DFT results

Task: estimate the r²SCAN+rVV10 result for GaCmI (P3̄m1).
Answer: total moment μ_tot 0.00 μB per formula unit

Task: estimate the r²SCAN result for CmSbO₄ (P2₁/c).
Answer: total moment μ_tot 0.00 μB per formula unit

Q: What does r²SCAN give for Sr₂BiCmO₆ (P2₁/c)?
A: The total moment μ_tot is 0.00 μB per formula unit.

Q: What does r²SCAN give for YCmO₄ (R3̄m)?
A: The total moment μ_tot is 5 μB per formula unit, the saturation magnetisation μ_0M_s is 0.75 T and the spin polarization ratio at the Fermi level is 100 %.

Task: estimate the r²SCAN result for Ac₃CmZr₄O₁₄ (R3̄m).
Answer: total moment μ_tot 7 μB per formula unit and saturation magnetisation μ_0M_s 0.25 T

Q: What does r²SCAN+rVV10 give for FrCmPo₂ (R3̄m)?
A: The total moment μ_tot is 0.00 μB per formula unit.

Q: What does r²SCAN give for BaCm(CO₃)₂F (R3̄m)?
A: The total moment μ_tot is 0.00 μB per formula unit.

Q: What does r²SCAN give for BiCmRu₂O₇ (Imma)?
A: The total moment μ_tot is 0.00 μB per formula unit and the spin polarization ratio at the Fermi level is -35 %.

Task: estimate the r²SCAN result for Cm(SO₄)F (Pnma).
Answer: total moment μ_tot 0.00 μB per formula unit

Q: What does r²SCAN+U give for CrCmTeO₆ (P3̄1c)?
A: The total moment μ_tot is 4 μB per formula unit and the saturation magnetisation μ_0M_s is 0.40 T.

Q: What does r²SCAN give for Cm5Ru2O12 (C2/m)?
A: The total moment μ_tot is 0.00 μB per formula unit.

Task: estimate the r²SCAN result for Na₅Cm₄Si₄O₁₆F (I4̄).
Answer: total moment μ_tot 0.00 μB per formula unit